1. BeAs2 (#14): HSE theoretical electronic band gap 1.43 eV
2. BaSr3Cu2As2O2 (Pm): r2SCAN+rVV10 cell volume per atom 21.7 Å3/atom
3. Ir5Co (#6): MS1 density of electronic states g(E) within roughly 0.4 eV on either side of the Fermi level 1.042 states/eV per atom, spin polarisation near the Fermi level 9.60 %, highest spin magnetic moment among all atomic sites 1.912 μB
4. AgCu3Ni2Sn2 (11-20) (#166), 10.7 Å thin film: BEEF-vdW density of electronic states g(E) within roughly 0.2 eV on either side of the Fermi level 0.420 states/eV per atom
5. Sc2ZrN2 (R-3m), Hf substituting for Sc, 1 in 14: r²SCAN ΔE_sub 0.43 eV
6. CaCuO2 (#123), Sn-on-Cu substitution, Sn doping level: 8.33%: HSE density of electronic states g(E) within roughly 0.4 eV on either side of the Fermi level 0.095 states/eV per atom
7. ordered ZnS0.25Te0.75 (#1), neutral S vacancy defect, 32 atoms per supercell: HISS theoretical width of the largest electronic gap close to E_F 2.508 eV, theoretical E_LUMO − E_HOMO 2.508 eV
8. PbHgSe2 (#156): PET-MAD-S 1.6 (machine-learned potential) cell volume per atom 30.2 Å3/atom